At the DFT-r2SCAN level, Na4FeO3 in Cc (+1% axial strain in the [001] direction) shows a largest spin moment on one atom of 3.492 μB, an energy relative to the unstrained cell of 0.364 meV/atom and a uniaxial stress, positive in tension of 0.667 GPa.

At the TPSS level, InN in P-6m2 shows a density of states within about 0.2 eV of the Fermi level of 0.152 states/eV per atom, a mean Fermi velocity of 3.952 10⁵ m/s and an energy relative to the wurtzite structure of 472.0 meV/atom.

At the DFT-PBEsol level, Pt3Ni5Si4 in P3m1 ((10-10)-plane biaxial strain: +1.5%) shows a lattice constant c of 11.33 Å, a density of 11.00 g/cm³, a mean distance to the nearest neighbour of 2.326 Å, a shortest distance from Si to its first shell of neighbours of 2.242 Å, a longest distance from Si to its first shell of neighbours of 3.033 Å and a strain normal to the (10-10) plane of -1.511 %.

At the PBE+D3(BJ) level, bismoclite (BiOCl) shows a lattice constant a of 3.907 Å, a lattice constant c of 7.328 Å, a density of 7.731 g/cm³, a mean distance to the nearest neighbour of 2.576 Å, a shortest distance from O to its first shell of neighbours of 2.331 Å and a longest distance from O to its first shell of neighbours of 2.331 Å. Measurements on it find a = 3.891, c = 7.369 Å (tetragonal) and a density of 7.72 g/cm³ (tetragonal, 298 K).